crystal; system; method; result
15R-ZnS; sulfur-on-zinc antisite, Wyckoff site 3a, (x, y, z) = (0, 0, 0), atomic chemical potentials minimizing the defect formation energy; r²SCAN with HSE06 band edges; "charge-state +2 formation energy (E_F at the VB maximum) 1.57 eV; charge-state +1 formation energy (E_F at the VB maximum) 1.68 eV; charge-state 0 formation energy (E_F at the VB maximum) 2.40 eV; charge-state -1 formation energy (E_F at the VB maximum) 4.40 eV; charge-state -2 formation energy (E_F at the VB maximum) 6.45 eV"
simple cubic Sb; (110) surface plane, Sb-terminated, with Sb beneath; r²SCAN+rVV10; outward shift δz of outer Sb atoms with respect to mid-slab -0.03 Å